Q: What does DFT-r2SCAN give for Be-substituted polar orthorhombic ZrO2 with Be on 9.38% of cation sites and 4.69% of the O sites vacant to compensate it (stress-free, one quasi-random Zr29Be3O61 cell, single domain, axis 1 the long one and 3 along the polarization as counted from fluorite) (remark: not checked against measurements; a more distorted form of the stress-free polar phase is lower)?
A: The e33 piezoelectric coefficient is 0.01 C/m², the e31 piezoelectric coefficient is -0.33 C/m², the e32 piezoelectric coefficient is -0.46 C/m², the e15 piezoelectric coefficient is 0.05 C/m² and the e24 piezoelectric coefficient is 0.59 C/m².

Q: What does DFT-PBEsol give for wurtzite-type Al0.67Sc0.33N with yttrium substituted on 8.33% of the cation sites ((0001) film at +2% biaxial strain, one quasi-random Al28Sc16Y4N48 cell, single domain) (remark: not checked against measurements)?
A: The e33 piezoelectric coefficient is 3.66 C/m², the e31 piezoelectric coefficient is -0.81 C/m², the e15 piezoelectric coefficient is -0.15 C/m² and the effective piezoelectric stress coefficient e31,f of a clamped film is -4.46 C/m².

Task: estimate the DFT (LDA) result for Tm-substituted polar orthorhombic ZrO2 with Tm on 12.5% of cation sites and 3.12% of the O sites vacant to compensate it (stress-free, one quasi-random Zr28Tm4O62 cell, single domain, axis 1 the long one and 3 along the polarization as counted from fluorite) (remark: not checked against measurements; the polar phase is strongly distorted; functionals disagree widely).
Answer: e33 piezoelectric coefficient -0.47 C/m²

Q: What does DFT-r2SCAN give for Bi-substituted polar orthorhombic HfO2 with Bi on 12.5% of cation sites and 3.12% of the O sites vacant to compensate it (stress-free, one quasi-random Hf28Bi4O62 cell, single domain, axis 1 the long one and 3 along the polarization as counted from fluorite) (remark: not checked against measurements)?
A: The e33 piezoelectric coefficient is -1.37 C/m², the e31 piezoelectric coefficient is -2.17 C/m², the e32 piezoelectric coefficient is -1.50 C/m², the e15 piezoelectric coefficient is -0.48 C/m² and the e24 piezoelectric coefficient is 0.54 C/m².

Q: What does r2SCAN+rVV10 give for wurtzite-type AlN with boron substituted on 8.33% of the cation sites ((0001) film at +1% biaxial strain, one quasi-random Al44B4N48 cell, single domain) (remark: not checked against measurements)?
A: The e33 piezoelectric coefficient is 1.63 C/m², the e31 piezoelectric coefficient is -0.48 C/m², the e15 piezoelectric coefficient is -0.15 C/m² and the effective piezoelectric stress coefficient e31,f of a clamped film is -0.97 C/m².

Task: estimate the DFT (LDA) result for Zn/Ti co-substituted wurtzite AlN with cation-site fractions of 16.7% Zn and 16.7% Ti ((0001) film at -1% biaxial strain, one quasi-random Al32Zn8Ti8N48 cell, single domain) (remark: not checked against measurements).
Answer: e33 piezoelectric coefficient 1.52 C/m², e31 piezoelectric coefficient -0.67 C/m², e15 piezoelectric coefficient -0.34 C/m² and effective piezoelectric stress coefficient e31,f of a clamped film -1.31 C/m²

Task: estimate the DFT-r2SCAN result for wurtzite AlN with Be on 8.33% of the cation sites and Zr on 8.33% of the cation sites (stress-free, one quasi-random Al40Be4Zr4N48 cell, single domain) (remark: not checked against measurements).
Answer: e33 piezoelectric coefficient 1.79 C/m², e31 piezoelectric coefficient -0.63 C/m², e15 piezoelectric coefficient -0.27 C/m² and effective piezoelectric stress coefficient e31,f of a clamped film -1.31 C/m²

Task: estimate the DFT-HSE06 result for germanium-doped wurtzite Al0.67Sc0.33N (6.25% of the cation sites) with 2.08% compensating cation vacancies (stress-free, one quasi-random Al28Sc16Ge3N48 cell, single domain) (remark: not checked against measurements).
Answer: e33 piezoelectric coefficient 2.53 C/m², e31 piezoelectric coefficient -0.54 C/m², e15 piezoelectric coefficient -0.24 C/m² and effective piezoelectric stress coefficient e31,f of a clamped film -2.08 C/m²

Task: estimate the DFT-r2SCAN result for wurtzite-type Al0.83Sc0.17N with lanthanum substituted on 2.08% of the cation sites (stress-free, one quasi-random Al39Sc8LaN48 cell, single domain) (remark: not checked against measurements).
Answer: e33 piezoelectric coefficient 1.89 C/m², e31 piezoelectric coefficient -0.63 C/m², e15 piezoelectric coefficient -0.34 C/m² and effective piezoelectric stress coefficient e31,f of a clamped film -1.45 C/m²

Q: What does DFT (LDA) give for Hf0.5Zr0.5O2 (Pca2₁) doped with Ti at 6.25% of the cation sublattice ((001) film at +3% biaxial strain, one quasi-random Hf15Zr15Ti2O64 cell, single domain, axis 1 the long one and 3 along the polarization as counted from fluorite) (remark: not checked against measurements)?
A: The e33 piezoelectric coefficient is -2.48 C/m², the e31 piezoelectric coefficient is -3.55 C/m², the e32 piezoelectric coefficient is -2.23 C/m², the e15 piezoelectric coefficient is -0.76 C/m² and the e24 piezoelectric coefficient is 0.52 C/m².

Q: What does r2SCAN+rVV10 give for wurtzite Al0.75Sc0.25N with Ga on 8.33% of the cation sites ((0001) film at -1% biaxial strain, one quasi-random Al32Sc12Ga4N48 cell, single domain) (remark: not checked against measurements)?
A: The e33 piezoelectric coefficient is 1.83 C/m², the e31 piezoelectric coefficient is -0.73 C/m², the e15 piezoelectric coefficient is -0.35 C/m² and the effective piezoelectric stress coefficient e31,f of a clamped film is -1.58 C/m².

Q: What does DFT-r2SCAN give for polar orthorhombic (Pca21) ZrO2 ((011) film at +3% biaxial strain, single domain, axis 1 the long one and 3 along the polarization as counted from fluorite) (remark: not checked against measurements)?
A: The e33 piezoelectric coefficient is -2.23 C/m², the e31 piezoelectric coefficient is -4.69 C/m², the e32 piezoelectric coefficient is -2.76 C/m², the e15 piezoelectric coefficient is -0.79 C/m² and the e24 piezoelectric coefficient is 0.58 C/m².

Task: estimate the DFT-PBEsol result for Zn-substituted polar orthorhombic Hf0.5Zr0.5O2 with Zn on 6.25% of cation sites and 3.12% of the O sites vacant to compensate it (stress-free, one quasi-random Hf15Zr15Zn2O62 cell, single domain, axis 1 the long one and 3 along the polarization as counted from fluorite) (remark: not checked against measurements).
Answer: e33 piezoelectric coefficient -0.91 C/m², e31 piezoelectric coefficient -0.93 C/m², e32 piezoelectric coefficient -1.23 C/m², e15 piezoelectric coefficient -0.01 C/m² and e24 piezoelectric coefficient 0.75 C/m²

Task: estimate the DFT (LDA) result for aluminum-doped wurtzite Zn0.67Mg0.33O (8.33% of the cation sites) with 4.17% compensating cation vacancies (stress-free, one quasi-random Zn26Mg16Al4O48 cell, single domain) (remark: not checked against measurements).
Answer: e33 piezoelectric coefficient 1.78 C/m², e31 piezoelectric coefficient -0.64 C/m², e15 piezoelectric coefficient -0.47 C/m² and effective piezoelectric stress coefficient e31,f of a clamped film -1.84 C/m²

Task: estimate the DFT (LDA) result for polar orthorhombic (Pca21) ZrO2 with Ge on 6.25% of the cation sites ((001) film at +2% biaxial strain, one quasi-random Zr30Ge2O64 cell, single domain, axis 1 the long one and 3 along the polarization as counted from fluorite) (remark: not checked against measurements).
Answer: e33 piezoelectric coefficient -2.31 C/m², e31 piezoelectric coefficient -2.37 C/m², e32 piezoelectric coefficient -1.97 C/m², e15 piezoelectric coefficient -0.45 C/m² and e24 piezoelectric coefficient 0.87 C/m²

Q: What does DFT-r2SCAN give for Zn-substituted polar orthorhombic Hf0.5Zr0.5O2 with Zn on 9.38% of cation sites and 4.69% of the O sites vacant to compensate it (stress-free, one quasi-random Zr15Hf14Zn3O61 cell, single domain, axis 1 the long one and 3 along the polarization as counted from fluorite) (remark: not checked against measurements; linear only in small strains)?
A: The e33 piezoelectric coefficient is -0.76 C/m², the e31 piezoelectric coefficient is -0.39 C/m², the e32 piezoelectric coefficient is -1.02 C/m², the e15 piezoelectric coefficient is 0.11 C/m² and the e24 piezoelectric coefficient is 0.70 C/m².

Task: estimate the DFT-r2SCAN result for La–Ce co-doped polar o-phase Hf0.5Zr0.5O2 (Pca2_1) with La on 12.5% and Ce on 6.25% of cation sites, compensated by vacancies on 3.12% of O sites (stress-free, one quasi-random Hf13Zr13La4Ce2O62 cell, single domain, axis 1 the long one and 3 along the polarization as counted from fluorite) (remark: not checked against measurements; the polar phase is strongly distorted).
Answer: e33 piezoelectric coefficient -0.69 C/m², e31 piezoelectric coefficient -0.86 C/m², e32 piezoelectric coefficient -0.90 C/m², e15 piezoelectric coefficient 0.09 C/m² and e24 piezoelectric coefficient 0.45 C/m²

Task: estimate the r2SCAN+rVV10 result for polar orthorhombic (Pca21) HfO2 with Al on 6.25% of the cation sites and compensating vacancies on 1.56% of the O sites ((001) film at -2% biaxial strain, one quasi-random Hf30Al2O63 cell, single domain, axis 1 the long one and 3 along the polarization as counted from fluorite) (remark: not checked against measurements).
Answer: e33 piezoelectric coefficient -0.50 C/m², e31 piezoelectric coefficient -0.49 C/m², e32 piezoelectric coefficient -1.42 C/m², e15 piezoelectric coefficient 0.04 C/m² and e24 piezoelectric coefficient 1.00 C/m²

Q: What does DFT-HSE06 give for Be/Ge co-substituted wurtzite AlN with cation-site fractions of 4.17% Be and 4.17% Ge (stress-free, one quasi-random Al44Be2Ge2N48 cell, single domain) (remark: not checked against measurements)?
A: The e33 piezoelectric coefficient is 1.47 C/m², the e31 piezoelectric coefficient is -0.57 C/m², the e15 piezoelectric coefficient is -0.29 C/m² and the effective piezoelectric stress coefficient e31,f of a clamped film is -0.98 C/m².

Task: estimate the DFT-PBEsol result for wurtzite-type Al0.75Sc0.25N with lanthanum substituted on 16.7% of the cation sites ((0001) film at -3% biaxial strain, one quasi-random Al28Sc12La8N48 cell, single domain) (remark: not checked against measurements).
Answer: e33 piezoelectric coefficient 1.25 C/m², e31 piezoelectric coefficient -0.87 C/m², e15 piezoelectric coefficient -0.91 C/m² and effective piezoelectric stress coefficient e31,f of a clamped film -1.43 C/m²

Task: estimate the DFT-r2SCAN result for wurtzite-type AlN with boron substituted on 8.33% of the cation sites (stress-free, one quasi-random Al44B4N48 cell, single domain) (remark: not checked against measurements).
Answer: e33 piezoelectric coefficient 1.33 C/m², e31 piezoelectric coefficient -0.51 C/m², e15 piezoelectric coefficient -0.22 C/m² and effective piezoelectric stress coefficient e31,f of a clamped film -0.89 C/m²

Task: estimate the DFT-HSE06 result for wurtzite AlN with Ca on 16.7% of the cation sites and Ge on 16.7% of the cation sites (stress-free, one quasi-random Al32Ca8Ge8N48 cell, single domain) (remark: not checked against measurements).
Answer: e33 piezoelectric coefficient 1.11 C/m², e31 piezoelectric coefficient -0.55 C/m², e15 piezoelectric coefficient -0.35 C/m² and effective piezoelectric stress coefficient e31,f of a clamped film -0.94 C/m²

Task: estimate the DFT-r2SCAN result for Y-substituted polar orthorhombic ZrO2 with Y on 6.25% of cation sites, having compensating vacancies on 1.56% and uncompensated vacancies on 3.12% of its O sites (stress-free, one quasi-random Zr30Y2O61 cell, single domain, axis 1 the long one and 3 along the polarization as counted from fluorite) (remark: not checked against measurements).
Answer: e33 piezoelectric coefficient -1.50 C/m², e31 piezoelectric coefficient -1.22 C/m², e32 piezoelectric coefficient -1.52 C/m², e15 piezoelectric coefficient -0.16 C/m² and e24 piezoelectric coefficient 0.72 C/m²

Q: What does DFT-PBEsol give for wurtzite-type Al0.67Sc0.33N with boron substituted on 16.7% of the cation sites ((0001) film at +3% biaxial strain, one quasi-random Al24Sc16B8N48 cell, single domain) (remark: not checked against measurements)?
A: The e33 piezoelectric coefficient is 3.19 C/m², the e31 piezoelectric coefficient is -0.46 C/m², the e15 piezoelectric coefficient is -0.18 C/m² and the effective piezoelectric stress coefficient e31,f of a clamped film is -2.94 C/m².